Q: What does PBEsol give for ScVNb2O8 (C222) (on the lattice of ScAlNb2O8)?
A: The magnetic moment per atom is 0.14 μ_B/atom.

Task: estimate the GW (G₀W₀@PBE) result for Ca3SbN (Pm-3m, No. 221) (-1% uniaxial strain parallel to [110]).
Answer: theoretical energy band gap 0.77 eV

Task: estimate the PBE result for ordered Sc0.6Al0.4N (R-3m, No. 166) (+1.5% uniaxial strain parallel to [11-20]).
Answer: mean ε_trans -0.308 %

Q: What does r2SCAN+rVV10 give for PtNi3Si4 (Pm, No. 6) ([100], [010] shear strain component = +4.5%)?
A: The DOS near EF (about ±0.2 eV) is 0.286 states/eV per atom.

Task: estimate the PBE result for Na3SbO3 (I-43m, No. 217) (under 3 GPa pressure).
Answer: volume per atom 14.9 Å3/atom

Q: What does PET-MAD-S 1.6 (machine-learned potential) give for Li12Au4SO11 (Amm2) (-0.75% uniaxial strain along [010])?
A: The strain energy per atom is 0.179 meV atom⁻¹ and the uniaxial normal stress (compression negative) is -0.711 GPa.

Q: What does PW91 give for Ga4ISe2S (Cm, No. 8)?
A: The theoretical energy band gap is 0.00 eV.

Task: estimate the PBEsol result for NiIrW4 (R-3m, No. 166).
Answer: volume per atom 16.7 Å3/atom